Simulation summary

[r2SCAN meta-GGA] In2S3 [No. 12]: formation energy = -0.74 eV/atom [experimental value: In2S3 (I41/amd): formation enthalpy = -85 kcal/mol (298 K)]
[r2SCAN meta-GGA] SrNi3Ge2 [No. 194]: formation energy = -0.46 eV/atom
[r2SCAN meta-GGA] Ag2InGeS4 [I-4]: formation energy = -0.34 eV/atom
[r²SCAN+U] Sr11LaFe6Mo6O36 [No. 1]: formation energy = -2.58 eV/atom
[r²SCAN+rVV10] Ho7FeI12 [No. 148]: formation energy = -1.35 eV/atom
[r2SCAN meta-GGA] Sc5Zn [No. 12]: formation energy = -0.08 eV/atom
[r2SCAN meta-GGA] LuCuSn [No. 194]: formation energy = -0.53 eV/atom
[r2SCAN meta-GGA] LuNi4Au [No. 216]: formation energy = -0.38 eV/atom
[r2SCAN meta-GGA] La10Sn3As3 [P-62m]: formation energy = -1.03 eV/atom
[r2SCAN meta-GGA] AgP4N7 [No. 31]: formation energy = -0.34 eV/atom
[r2SCAN meta-GGA] AgPdNpO6 [C2/c]: formation energy = -1.46 eV/atom
[r2SCAN meta-GGA] CrTiVS4 [No. 8]: formation energy = -1.33 eV/atom
[r²SCAN+rVV10] C28H46Li2N4 [No. 2]: formation energy = -0.10 eV/atom
[r2SCAN meta-GGA] Ti6CuAl [P-6m2]: formation energy = -0.12 eV/atom
[r²SCAN+rVV10] Ca5P2 [No. 15]: formation energy = -0.89 eV/atom
[r2SCAN meta-GGA] α-Sc: formation energy = 0.00 eV/atom